YScIn2N4 (P4mm, #99); WC; calculated max. energy gap near EF: 0.572 eV; calculated E_gap (HOMO-LUMO): 0.572 eV
Ti3GaN (100) surface (P4/mbm, #127), slab thickness = 11.3 Å; DFT (LDA); work function: 2.72 eV
LiYS2 (R-3m, #166); WC; cell volume per atom: 19.7 Å³/atom
MgAgSn (110) surface (F-43m, #216), slab thickness = 4.6 Å; DFT (LDA) (remark: doubtful: it includes the strain energy of another functional's geometry); surface formation energy: 0.89 J/m^2